{"compound": "6H-CdI2", "space_group": "P-3m1", "system": "+3% biaxial strain in the (0001) plane, other dimensions held", "method": "PET-OMAD-S+D3(BJ) (machine-learned potential)", "lowest zone-centre optic mode frequency (negative when imaginary) [cm⁻¹]": 15.15}
{"compound": "CoNiAl2", "space_group": "Pm", "method": "DFT (PBEsol)", "magnetic moment per atom [μ_B/atom]": 0.08}
{"compound": "Mn3NiN", "space_group": "P4/mmm", "system": "+1% uniaxial strain along [110]", "method": "DFT (PBEsol)", "lattice parameter along the a axis [Å]": 3.702, "c-axis length [Å]": 3.721, "ρ_calc [g/cm^3]": 7.733, "avg. NN distance rNN [Å]": 2.003, "shortest center-to-vertex distance in the N coordination polyhedron [Å]": 1.851, "first-shell N bond distance (max.) [Å]": 1.860}
{"compound": "ZnSnSSe", "space_group": "P-6m2", "method": "DFT-LDA", "remark": "doubtful: it includes the strain energy of another functional's geometry", "enthalpy of formation [eV atom⁻¹]": -0.40}
{"compound": "ordered W0.75Mo0.25Se2", "space_group": "Pmm2", "system": "+3% biaxial strain in the (010) plane", "method": "PBE+D3(BJ)", "CBM effective mass [m_0]": 0.58}
{"compound": "ordered Sc0.25Al0.75N", "space_group": "Cm", "system": "Cm order with 46% unlike pairs", "method": "PET-OMAD-S (machine-learned potential)", "energy relative to the Cm ordering with 42% unlike pairs [meV atom⁻¹]": -9.612}
{"compound": "PbS", "space_group": "I4/mmm", "method": "r²SCAN+rVV10", "bulk elastic modulus [GPa]": 61, "expt.": "PbS (galena, Fm-3m): bulk modulus = 58.6 GPa (single crystal, 298 K, adiabatic)"}
{"compound": "Al2Y3InN6", "space_group": "Cm", "method": "WC", "remark": "doubtful: it includes the strain energy of another functional's geometry", "enthalpy of formation [eV atom⁻¹]": -1.19}